Computed values

1. HfO₂ on (001) silicon, O vacancy (charge 0; 1.0 Å into the amorphous HfO2 from the interface; nearest its centre are Si at 1.3 Å, Hf at 1.9 Å and O at 2.3 Å) in a stack: PBEsol on HSE06 geometries (remark: atoms' shifts narrowly missed their lab check; one small model of the interface) defect-induced initial-state Si 2p core-level shift for one atom 1.3 Å from the defect center -0.50 eV, defect-induced initial-state Hf 4f core-level shift for one atom 1.9 Å from the defect center 0.36 eV, defect-induced initial-state O 1s core-level shift for one atom 2.3 Å from the defect center 0.17 eV, defect-induced initial-state O 1s core-level shift for one atom 2.7 Å from the defect center 0.12 eV, defect-induced initial-state Hf 4f core-level shift for one atom 2.7 Å from the defect center -0.07 eV, defect-induced initial-state O 1s core-level shift for one atom 2.8 Å from the defect center 0.08 eV
2. (CH₃)₂NNH₂ on the (111) surface of iridium precovered with 7.8 NH species per nm², surface cell area 1.03 nm²: rev-vdW-DF2 (remark: the layer has a lower arrangement that the search missed) net charge of the adsorbed species by Bader analysis -0.02 e, ΔΦ_ads -0.06 eV, upper end of the adsorbate's harmonic vibrational spectrum 3237 cm^-1
3. cubic diamond (carbon), Alᵢ, +2 charge state with 1 unpaired e⁻: PBEsol (partly with r2SCAN force constants) + T-matrix (remark: not checked against measurements; leaves out scattering by the defect's spin or reorientation; from a small supercell, whose images affect the defect strongly) f_res,min from the phonon scattering phase shifts, sharp or broad resonance 9.1 THz
4. monoclinic ZrO₂(-111) hydroxylated to 4.5 bridged OH groups/nm², C atom (bonded to 3 H and O; one of 3 alike) of intact adsorbed Si(nPr)(OMe)3, at a coverage of 0.75/nm²: PBEsol ΔSCF on r2SCAN+rVV10 geometries (remark: not checked against measurements; a bond of the surface opens) core-level C 1s binding-energy shift (relative to C bonded to 3 H and O in gaseous Si(nPr)(OMe)3, a mean over 3 such atoms) -0.52 eV
5. wurtzite AlN (P63mc), Ge on Al's site next to Hf on Al's site, in its lowest form at each charge: HSE (remark: not checked against measurements) thermodynamic transition level ε(-1/-2) relative to the valence band maximum at a hydrostatic volumetric strain of -1.5% 5.375 eV, thermodynamic transition level ε(-1/-2) relative to the valence band maximum at a hydrostatic volumetric strain of +1.5% 5.289 eV, defect level E(-1/-2) − Ev, (001) biaxial strain of -2% 5.542 eV, defect level E(-1/-2) − Ev, (001) biaxial strain of +2% 5.076 eV, ε(-1/-2) − E_VBM for the lowest-energy orientation under [100] uniaxial stress at -1% strain 5.367 eV, ε(-1/-2) − E_VBM for the lowest-energy orientation under [100] uniaxial stress at +1% strain 5.278 eV
6. cubic tantalum carbide (TaC) (Fm-3m), Cd diffusion via vacancies, Ta-site substitutional–vacancy pair, vacancy also on the Ta site: RPBE on r2SCAN geometries (remark: not checked against measurements; an upper bound; activation energies built on it missed their lab check) migration energy for three-dimensional diffusion 4.97 eV, highest transition-state energy among the impurity hops, referenced to the ground-state impurity–vacancy complex 1.20 eV
7. (101) face of alpha-cristobalite SiO₂ with 2.4 O-bound trimethylsilyl groups and 2.4 OH groups per square nanometre, C atom (in a molecule with no bond to the surface; bonded to 4 C) of intact adsorbed tBuCOOH, at a coverage of 0.61/nm²: HSE06 ΔSCF on r2SCAN+rVV10 geometries (remark: not checked against measurements; one of several forms of this termination; at best metastable, as a reacted form is lower) core-level C 1s binding-energy shift (relative to C bonded to 4 C in gaseous tBuCOOH) -0.76 eV
8. ZnSnO₃ in the amorphous state, reaction Sn-O + HF → Sn-F + H-O of one molecule with one Sn-O bond, single reaction site picked for a low TS: breaking bond 2.05 Å, first shell of attacked Sn 6 O, first shell of leaving O 3 Sn, angles to the bond at leaving atom 109° and 144°: rev-vdW-DF2 on r2SCAN+rVV10 geometries (remark: not checked against measurements; a learned potential made the glass; the search is unsure in glasses with a metal; the energy may include a settling of the glass) E(pre-reaction complex) − E(empty glass) − E(free molecule) -0.15 eV